Task: estimate the DFT-r2SCAN result for LiLa2AuO6 [P21/c].
Answer: crystallographic density D_x 7.65 g/cc, ΔE vs. competing phases 9 meV per atom and cohesive energy 5.29 eV atom⁻¹